| Compound | Method | Remark | ΔE‡ from the separately adsorbed reactants [eV] |
|---|---|---|---|
| surface reaction TiI4* + AlCl2* ⟶ AlCl2I* + TiI3* on the Al-terminated Al3Ti(110) slab | rev-vdW-DF2 | this method missed its lab check | 0.21 |